Simulation summary

Formula  Symmetry  Case  Functional  Result  experiment
Sr6LiMgIn4  C2/m  -1.5% uniaxial strain along [100]  hybrid DFT (HSE06)  D(E) averaged from about 0.4 eV below to about 0.4 eV above EF 0.607 states/eV per atom  -
MoSn3S6Se2  C2/m  at 3 GPa  DFT (LDA)  D(E) averaged from about 0.4 eV below to about 0.4 eV above EF 0.531 states/eV per atom  -
orthorhombic Ni5Co6Ir  Cmmm  +4.5% [001] uniaxial strain  DFT (r2SCAN)  D(E) averaged from about 0.4 eV below to about 0.4 eV above EF 0.841 states/eV per atom; spin polarisation near the Fermi level -60.01 %; maximum local spin moment 2.047 Bohr magnetons; strain energy per atom 13.22 meV per atom; uniaxial stress (+ tensile, − compressive) 8.564 GPa  -
monoclinic Ni4MnZrTe6  Pm  -  rev-vdW-DF2  D(E) averaged from about 0.4 eV below to about 0.4 eV above EF 0.779 states/eV per atom; spin polarisation near the Fermi level 16.55 %; maximum local spin moment 2.870 Bohr magnetons  -
orthorhombic NiFeCaSi2  F222  -  hybrid DFT (HSE06)  D(E) averaged from about 0.4 eV below to about 0.4 eV above EF 0.276 states/eV per atom  -
Cu2HgSnSSe3  Amm2  -  DFT (r2SCAN)  D(E) averaged from about 0.4 eV below to about 0.4 eV above EF 0.286 states/eV per atom; total-energy difference E − E(ordered Cm) 54.05 meV per atom  -
Zn2SbTi3O8  R-3m  -  hybrid DFT (HSE06)  D(E) averaged from about 0.4 eV below to about 0.4 eV above EF 0.269 states/eV per atom  -
orthorhombic Ni7Pd2Fe2Mn  Pmm2  (001)-plane biaxial strain: -1.5%  rMS-RPBEl  D(E) averaged from about 0.4 eV below to about 0.4 eV above EF 0.617 states/eV per atom; spin polarisation near the Fermi level -46.84 %; maximum local spin moment 3.604 Bohr magnetons  -
monoclinic Ta3Hf2Cr3C8  P2/m  +4.5% [001] uniaxial strain  DFT (r2SCAN)  D(E) averaged from about 0.4 eV below to about 0.4 eV above EF 0.331 states/eV per atom; spin polarisation near the Fermi level 40.44 %; maximum local spin moment 2.458 Bohr magnetons  -
trigonal CrMo2NbN4  P3m1  ordering with P3m1 symmetry, 14% of pairs unlike  BEEF-vdW  D(E) averaged from about 0.4 eV below to about 0.4 eV above EF 0.591 states/eV per atom; energy measured from that of the P3m1 ordering with an unlike-pair fraction of 9% -3.158 meV per atom  -
trigonal Pd9FeMn2  P-3m1  fixed Mn2FeNi9 cell  HISS  D(E) averaged from about 0.4 eV below to about 0.4 eV above EF 0.319 states/eV per atom; spin polarisation near the Fermi level -52.95 %; maximum local spin moment 4.155 Bohr magnetons  -
monoclinic NbVO4  P2_1/m  -  DFT (LDA)  D(E) averaged from about 0.4 eV below to about 0.4 eV above EF 0.417 states/eV per atom; spin polarisation near the Fermi level 48.42 %; maximum local spin moment 1.099 Bohr magnetons  -
TiRhCoCd  F-43m  -  DFT (r2SCAN)  D(E) averaged from about 0.4 eV below to about 0.4 eV above EF 0.389 states/eV per atom  -
orthorhombic Sn4ReCr3W4  Amm2  -  SG4  D(E) averaged from about 0.4 eV below to about 0.4 eV above EF 0.507 states/eV per atom  -
tetragonal IrOs3Ta12  I4/mmm  -  DFT-PBEsol  D(E) averaged from about 0.4 eV below to about 0.4 eV above EF 0.560 states/eV per atom  -
tetragonal PtCr  P4/mmm  -  WC  D(E) averaged from about 0.4 eV below to about 0.4 eV above EF 0.918 states/eV per atom; maximum local spin moment 1.815 Bohr magnetons  PtCr (CuAu (L1_0) type, P4/mmm): ordered moment 2.24 μB (for Cr, 298 K, neutron diffraction)
trigonal LuNaTe2  P3m1  ordering with P3m1 symmetry, 38% of pairs unlike  DFT (r2SCAN)  D(E) averaged from about 0.4 eV below to about 0.4 eV above EF 0.213 states/eV per atom; total-energy difference E − E(ordered P63/mmc) 173.5 meV per atom  -
hexagonal Cu2NCl  P-6m2  -  r2SCAN+rVV10  D(E) averaged from about 0.4 eV below to about 0.4 eV above EF 0.855 states/eV per atom; spin polarisation near the Fermi level -6.74 %; maximum local spin moment 0.142 Bohr magnetons  -
HfTiZn4Al6  I-42m  -  r2SCAN+D3(BJ)-ATM  D(E) averaged from about 0.4 eV below to about 0.4 eV above EF 0.390 states/eV per atom  -
tetragonal MnPd8  I4/mmm  spin polarisation off  DFT (LDA)  D(E) averaged from about 0.4 eV below to about 0.4 eV above EF 1.748 states/eV per atom  -
triclinic CuWO4  P-1  -1.2% biaxial strain in the (001) plane  DFT (r2SCAN)  D(E) averaged from about 0.4 eV below to about 0.4 eV above EF 0.353 states/eV per atom; strain energy per atom 2.641 meV per atom; mean in-plane normal stress in the tension-positive convention -2.889 GPa  -
monoclinic V2NbTaGeSi  Pm  -  DFT-PBEsol  D(E) averaged from about 0.4 eV below to about 0.4 eV above EF 0.559 states/eV per atom  -
monoclinic C10H4Sb2S2  P2_1/c  -  PBEsol+D3  D(E) averaged from about 0.4 eV below to about 0.4 eV above EF 0.100 states/eV per atom  -
orthorhombic In3Al3P2N3Sb  Pmm2  (100)-plane biaxial strain: +1%  hybrid DFT (HSE06)  D(E) averaged from about 0.4 eV below to about 0.4 eV above EF 0.159 states/eV per atom  -